Computed values

| Formula | Method | Length of the breaking C-H bond in the transition state [Å] | Magnitude of the imaginary frequency at the transition state in the rigid-slab approximation [cm^-1] | q_ads(TS), net Bader charge [e] | ZPE correction to Ea,fwd [eV] |
|---|---|---|---|---|---|
| the reaction CH3CH2CHCH2* → CH3CHCHCH2* + H* on Ru(10-11) | rev-vdW-DF2 | 1.40 | 465 | -0.27 | -0.11 |